* ordered W0.75Mo0.25S2 (space group Imm2, #44), P = 2 GPa: r²SCAN+D3(BJ) (remark: doubtful) effective mass of electrons 0.55 m₀
* C4Br4S3 (space group P-1, #2), (010) biaxial strain, ε_∥ = +1.5%, ε_⊥ = 0: r²SCAN+D3(BJ) effective mass of electrons 1.52 m₀